Calculated properties

Calculations on CdZn2Se3(11-20) (P3m1, No. 156) (film thickness 8.1 Å) with LDA yield an ionization potential of 5.9 eV.
With PBE, we obtain for YOCl(101) (P4/nmm, No. 129) (film thickness 13.2 Å) an ionization potential of 6.2 eV.
With PBEsol, we obtain for the (11-20) surface of MgSiN2 (R3m) (7.7 Å film) an ionization potential of 4.8 eV.
With LDA+SOC, we obtain for a sheet of MoSSe (P-3m1, No. 164) (1-layer slab) (remark: doubtful) an ionization potential of 5.4 eV.
With optB88-vdW, we obtain for AuGaTe2(11-20) (P3m1, No. 156) (film thickness 6.6 Å) an ionization potential of 5.2 eV.
Calculations on a (001) film of MgO (around 8 angstroms thick, outermost magnesium swapped out for cadmium) with HSE06@PBE yield an ionization potential of 3.9 eV.
With AM05, we obtain for a (110) film of CsI (about 11 Å thick, with K for the outermost Cs) an ionization potential of 5.0 eV.
With HSE06, we obtain for a sheet of CrGaS2Br2 (Pmm2, No. 25) (1-layer slab) (remark: doubtful) an ionization potential of 6.8 eV.